Task: estimate the LDA on r²SCAN+rVV10 geometries result for a free-standing (001) slab of polar orthorhombic (Pca21) HfO2 with 6 cation layers (1 by 2 cell, polar axis c, positive face takes up 3 OH⁻ and negative face an equal number of H⁺ per 52 Å² cell) (remark: not checked against measurements).
Answer: E(parent bulk) − E(monoclinic P21/c bulk) 48.6 meV per cation